Computed values

DFT (r2SCAN) gives As2KRh2 (space group I4/mmm, #139) a percent change of axes for 1 percent of volume (a) of 0.15 and a percent change of axes for 1 percent of volume (c) of 0.71.
DFT (r2SCAN) gives GdO6RhSr3 (space group R-3c, #167) (at 600 K) a frequency below which heat is carried in 100 nm grains (50%) of 75 cm-1 and a frequency below which heat is carried in 100 nm grains (90%) of 205 cm-1.